Calculated properties

Cd1 Ga1 S1 Sb1 [R3m, rhombohedral], Sb-on-S antisite (Sb_{S}) / DFT-HSE06 / transition level above valence band (0/-1): 0.03 eV / transition level below conduction band (0/-1): 0.88 eV
CaSi(BO3)2 [R-3], Si on B's site / DFT-HSE06 / transition level above valence band (+1/-1): 5.90 eV / transition level below conduction band (+1/-1): 1.95 eV
zinc-blende GaAs, B–H defect pair (B_{Ga}–H_{i}) / DFT-r2SCAN / transition level above valence band (+1/0): 0.21 eV / transition level above valence band (0/-1): 0.38 eV
Ag2 S2 Sn1 Te1 [Imm2, orthorhombic], Te vacancy (V_{Te}) / r²SCAN+rVV10 with HSE06 band edges / transition level above valence band (0/-1): 0.76 eV / transition level below conduction band (0/-1): 0.18 eV
Nd1 P1 S1 [Pnma, orthorhombic], interstitial H atom (H_{i}) / DFT-HSE06 (remark: 4f levels left out) / transition level above valence band (+1/0): 0.75 eV / transition level below conduction band (+1/0): 0.02 eV
CdInSbTe [R3m], F on Te's site / r²SCAN+rVV10 with HSE06 band edges / transition level above valence band (+1/-1): 0.63 eV / transition level below conduction band (+1/-1): 0.18 eV
cubic Y2O3 [Ia-3, cubic], Al–Zr defect pair (Al_{Y}–Zr_{Y}) / DFT-r2SCAN / transition level above valence band (+2/+1): 0.04 eV / transition level above valence band (+1/0): 4.26 eV / transition level above valence band (0/-1): 4.54 eV
La(CN2)Cl [P21/m], interstitial Cl / DFT-HSE06 / transition level above valence band (+1/-1): 1.46 eV / transition level below conduction band (+1/-1): 3.20 eV